(0 0 1) rock-salt barium selenide surface in Fm3̄m, 9.9 Å thick
functional: HSE06+D3(BJ)
calculated lowest direct bandgap: 2.748 eV
lab value: bulk BaSe (NaCl structure, Fm-3m): smallest direct gap 3.66 eV (2 K, at X)

cubic Hf₅SiN₈ in F4̄3m
functional: PBE
calculated maximum bandgap in the neighbourhood of the Fermi energy: 1.089 eV
calculated highest occupied to lowest unoccupied eigenvalue gap: 1.089 eV

triclinic Ga₅AlAs₄Sb₂ in P1, Ge_Ga defect (site 3 of 5), substituted fraction x = 1/10
functional: r2SCAN
calculated maximum bandgap in the neighbourhood of the Fermi energy: 0.241 eV
calculated highest occupied to lowest unoccupied eigenvalue gap: 0.000 eV

demicheleite-(Cl) (bismuth sulfochloride), As_S defect, substituted fraction x = 1/8
functional: PBE+D3
remark: doubtful: the moment doesn't fit the electron count, so bands are partly filled on this k-mesh
net spin magnetic moment per cell: 0.691 Bohr magnetons
maximum site-projected spin moment: 0.291 Bohr magnetons

(1 0 0) orthorhombic IrNiSi₂ surface in Pmn2₁, 7.0 Å thick
functional: PET-OMAD-S (machine-learned potential)
surface energy γ: 2.2 J/m²

trigonal In₂GaP₃ in P3m1, neutral V_P defect (next to 1 Ga and 3 In), 24-atom supercell under +0.5% (0001) biaxial strain ({111} of the parent cubic lattice)
functional: PBE
remark: doubtful
net spin magnetic moment per cell: 0.398 Bohr magnetons
maximum site-projected spin moment: 0.086 Bohr magnetons

monoclinic BiSb₃Te₆ in Pm
functional: PET-OMat-S+D3(BJ) (machine-learned potential)
remark: without LO-TO splitting
top zone-centre optical mode: 159 1/cm

hexagonal In₂GaAlO₆ in P6̄m2, neutral Hᵢ defect, 30-atom supercell, elemental reference states
functional: revPBE
remark: doubtful: it includes the strain energy of another functional's geometry
defect formation energy: 2.0 eV

tetragonal Ba₂SrTi₃O₉ in P4mm
functional: PBEsol
lattice parameter a: 3.939 Å
c-axis lattice parameter: 11.96 Å

MgCd3Cu8 in P-4m2
functional: r2SCAN
atomic volume: 14 Å³ per atom

germanane (germanium monohydride) in P3̄m1
functional: r2SCAN+rVV10
m_e*: 0.07 m0

RuCuAl2 in P4/mmm, (110) surface, 8.6 Å film
functional: BLYP
vacuum work function: 4.2 eV

(101̄1) tr3-calcium disilicide surface, 16.1 Å thick
functional: PBEsol
surface energy γ: 1.0 J/m²

monoclinic SnGe₅Se₂Te₄ in Cm
functional: HSE06
calculated maximum bandgap in the neighbourhood of the Fermi energy: 0.485 eV
calculated highest occupied to lowest unoccupied eigenvalue gap: 0.485 eV

SnSiGe2O8 in P2
functional: PBEsol
remark: doubtful
directional harmonic mean hole mass ⟨1/m_h*⟩⁻¹: 1.951 m0

orthorhombic ZrTi₂TaVN₅ in Imm2
functional: PET-OMat-S (machine-learned potential)
remark: doubtful: the cell and its end members may not have kept one structure
alloy formation enthalpy from the Immm parent compounds ZrTi₂V₂N₅ and ZrTi₂Ta₂N₅: -9.835 meV/atom